Calculated properties

Task: estimate the harmonic transition-state theory on r2SCAN+rVV10//rev-vdW-DF2 result for the reaction ZrBr4* + Al* → ZrBr3* + AlBr* on Al-terminated D023-ZrAl3(110) (remark: the same calculation in rev-vdW-DF2 missed its lab check on barriers; the saddle is only one stage's, and another may be higher; the barrier may be too low, as DFT didn't follow the whole path; DFT didn't follow the whole path).
Answer: log10 of the forward rate coefficient in s⁻¹ per surface site at 200 °C, for unit coverages of the reactants 1.9, log10 of the forward rate coefficient in s⁻¹ per surface site at 300 °C, for unit coverages of the reactants 3.8, log10 of the forward rate coefficient in s⁻¹ per surface site at 400 °C, for unit coverages of the reactants 5.1 and log10 of the reverse rate coefficient in s⁻¹ per surface site at 300 °C, for unit coverages of the reacting species 9.6

Q: What does r2SCAN on HSE06 geometries give for a Be–Mn defect pair (Be_Ga–Mn_Ga) in wurtzite gallium nitride (charge +1, spin 1, about Cs symmetry, nucleus: Be with 3 N at 1.73 Å, part of the defect, 3.43 Å from the atom with the most spin)?
A: The isotropic part of the beryllium-9 hyperfine coupling tensor is -0.12 MHz, the axial hyperfine constant (A∥ − a_iso)/2 of the ⁹Be nucleus is -0.29 MHz, the e²qQ/h (⁹Be) is 1.77 MHz and the Voronoi spin population of the atom is 0.006 electrons.

Q: What does HSE06 ΔSCF on r2SCAN+rVV10 geometries give for a C atom (in C11H20O2; bonded to 4 C; one of 2 alike) of reacted 2,2,6,6-tetramethyl-3,5-heptanedione (enol) (turned into C12H23O2 (with CH3 from the slab, on Si)) on amorphous SiO2 terminated with 2.1 OSiMe3 and 2.1 OH per nm² (coverage 0.69 per nm²) (remark: not checked against measurements; one small patch, and a learned potential made the glass; the surface is metastable, as it has a lower form; other products may be lower)?
A: The core-level C 1s binding-energy shift (relative to C bonded to 4 C in gaseous Hthd, a mean over 2 such atoms) is -1.32 eV.

Task: estimate the HSE06 ΔSCF result for a Zr atom (bonded to 7 O at 2.10 to 2.27 Å; 2.8 Å from the defect's centre; 4.1 Å into the orthorhombic Hf0.5Zr0.5O2 from the interface) at interstitial H (charge +1; 3.9 Å into the orthorhombic Hf0.5Zr0.5O2 from the interface) in a stack of layer of (100)-oriented o-Hf0.5Zr0.5O2 with an amorphous SiO2 underlayer (remark: atoms' shifts narrowly missed their lab check; one small model of the interface; the alloy is an ordered stand-in).
Answer: Zr 3d core-level shift (CLS) referenced to the same atom in the defect-free cell 0.20 eV

Q: What does r2SCAN+rVV10 give for a surface O atom (bonded to H and Ge, and to Mo of the adsorbate; donating an H bond to O; 0.1 Å below the adsorbate-free surface's top heavy atom) beside intact adsorbed MoO2Cl2 on OH/H-terminated Ge(100)-(2×1) (one of each per dimer, all OH on the same side of the dimer row) (coverage 0.78 per nm²)?
A: The r(O-H) is 0.98 Å, the r(O-Ge) is 1.87 Å, the d(O–Mo_ads) is 2.19 Å and the H-bond distance between its own H and the accepting O atom is 2.00 Å.

Task: estimate the rev-vdW-DF2 result for Cr on Mo's site beside an adatom of H in free-standing monolayer 2H-MoSe2 (remark: the same atoms are lower as another defect; its spin or shape changed in this method; such values missed their lab check).
Answer: (+/0) CTL above the VBM 0.24 eV, (+/0) CTL below the CBM 1.26 eV, defect level ε(+1/0) with respect to the vacuum level -5.30 eV, (0/-) CTL above the VBM 1.45 eV, (0/-) CTL below the CBM 0.04 eV and defect level ε(0/-1) with respect to the vacuum level -4.08 eV

Task: estimate the r²SCAN result for Ti dissolved in MoP (molybdenum phosphide) (space group P-6m2) (rich limits set by the pure elements or spontaneous vacancies, ignoring other compounds) (remark: not checked against measurements).
Answer: Mo-rich equilibrium activation enthalpy of interstitial diffusion, with its most stable site as the zero of energy 7.22 eV and P-rich equilibrium activation enthalpy of interstitial diffusion, with its most stable site as the zero of energy 8.63 eV

Task: estimate the HSE06 result for Zr-site Mg in monoclinic zirconia (space group P21/c) (net spin 1 μB at charge -1 and 0 μB at charge -2) (remark: one charge is never the lowest (negative U); the host also self-traps holes; such energies were too low in their lab check).
Answer: optical ionization energy (vertical) for hole detrapping from charge -1 2.47 eV

Q: What does ωB97X-D3(BJ) give for the product complex of the gas-phase abstraction Nb(CH3O)5 + O → Nb(CH3O)4(HCHO) + OH (triplet)?
A: The entropy difference ΔS vs. free reactants (298 K, 1 bar) is -123.6 J/(mol K), the internuclear distance R(Nb–O) of the additional bond between the two reactant fragments is 1.93 Å, the Mayer bond order of the additional Nb–O bond between the two reactants is 1.04, the Hirshfeld partial charge summed over the first reactant's atoms is 0.39 e and the net unpaired spin population on the atoms from the first reactant is 1.99.

Q: What does PBEsol + non-self-consistent spin-orbit coupling on rescaled r2SCAN geometries give for an isolated 1.14 nm thick (110) slab of WSi2 (tungsten disilicide) (space group I4/mmm) (5 atomic layers, with 5.6 F atoms/nm² adsorbed in an ordered layer on the top face, 300 K, current along [1-10]) (remark: not checked against measurements; functionals differ widely on its moments)?
A: The Sharvin conductance per unit width is 5.45 G₀/nm, the G_ballistic/A is 0.372 ×10¹⁵ S/m², the (G_bal/A)/(G_bal/A)_bulk is 2.82, the conductivity relative to bulk at the same constant relaxation time is 1.35 and the ballistic conductance ratio G/G_clean (same crystallographic direction) is 0.871.

Q: What does HSE06 on r2SCAN geometries give for a Zn atom (bonded to 4 O; 2.50 Å from the defect) at interstitial H (charge -1; as a hydroxyl; nearest metals Zn at 2.3 Å, Zn at 2.5 Å, Zn at 2.5 Å, Zn at 2.5 Å and In at 2.8 Å) in amorphous indium-zinc oxide (1:5 In:Zn) (remark: such values missed their lab check; a learned potential made the glass; it may ionize in a larger cell; metals trap two of the electrons, and in HSE06 such forms are almost never as stable as charge +1; includes a lasting rearrangement of the glass; the sign means little, as η is near 1)?
A: The ⁶⁷Zn NMR quadrupolar coupling parameter C_Q is 21.8 MHz.

Task: estimate the ωB97M-V//r2SCAN+rVV10 result for the reaction PH2* + H* → PH* + H2(g) (elimination from an adsorbed fragment; the group's H leaves with the other site's H, and its P atom bonds to that site) at two bonded surface atoms (Ga-PH2 and As-H) on GaAs (110) surface, otherwise clean (1.35 nm² cell) (remark: not checked against measurements).
Answer: reaction energy including product desorption 0.93 eV, reaction energy with products still adsorbed 0.84 eV and energy cost of desorbing the gaseous product from the surface 0.09 eV